First-principles data

| formula | case | method | remark | result |
|---|---|---|---|---|
| SiGe (F-43m) with B replacing 3.12% of the Si atoms (7.3×10²⁰ cm⁻³) | non-SOC calculation, ordered alloy host at its undoped r2SCAN lattice constants, periodic neutral impurity array | TASK on r2SCAN geometries | not checked against measurements | number of mobile holes per impurity atom 1 |
| GaAs (F-43m) with Mg replacing 3.12% of the Ga atoms (6.9×10²⁰ cm⁻³) | without spin-orbit coupling, periodic arrangement of neutral dopant atoms, undoped bulk r2SCAN cell dimensions | TASK on r2SCAN geometries | not checked against measurements | number of mobile holes per impurity atom 1 |
| arsenic-doped 2H-MoS2 (P63/mmc) at a doping level of 3.7×10²⁰ atoms/cm³ (1% S-site substitution) | neutral dopants periodically arranged in the layered bulk, cell fixed to the undoped r2SCAN+rVV10 one, spin-orbit interaction omitted | TASK on r2SCAN+rVV10 geometries | not checked against measurements | number of mobile holes per impurity atom 1 |
| 2H-WSe2 (space group P63/mmc) doped with 2.0×10²¹ cm⁻³ niobium occupying 12.5% of the tungsten sites | neutral dopants periodically arranged in the layered bulk, cell fixed to the undoped r2SCAN+rVV10 one, spin-orbit interaction omitted | HSE06 on r2SCAN+rVV10 geometries | not checked against measurements | number of mobile holes per impurity atom 1; calculated band gap Eg of the undoped host 1.496 eV |
| SiGe (F-43m) with In replacing 1.56% of the Si atoms (3.7×10²⁰ cm⁻³) | non-SOC calculation, ordered alloy host at its undoped r2SCAN lattice constants, periodic neutral impurity array | TASK on r2SCAN geometries | not checked against measurements | number of mobile holes per impurity atom 1 |
| In-doped SiGe (F-43m, 6.25% of Si sites substituted, 1.5×10²¹ cm⁻³) | non-SOC calculation, ordered alloy host at its undoped r2SCAN lattice constants, periodic neutral impurity array | TASK on r2SCAN geometries | not checked against measurements | number of mobile holes per impurity atom 1 |
| 2H-phase MoSe2 (P63/mmc) with 2% V-for-Mo substitution (dopant concentration 3.2×10²⁰ cm⁻³) | neutral dopants periodically arranged in the layered bulk, cell fixed to the undoped r2SCAN+rVV10 one, spin-orbit interaction omitted | TASK on r2SCAN+rVV10 geometries | not checked against measurements | number of mobile holes per impurity atom 1 |
| 2H-MoSe2 (space group P63/mmc) doped with 2.0×10²¹ cm⁻³ tantalum occupying 12.5% of the molybdenum sites | neutral dopants periodically arranged in the layered bulk, cell fixed to the undoped r2SCAN+rVV10 one, spin-orbit interaction omitted | HSE06 on r2SCAN+rVV10 geometries | not checked against measurements | number of mobile holes per impurity atom 1; calculated band gap Eg of the undoped host 1.388 eV |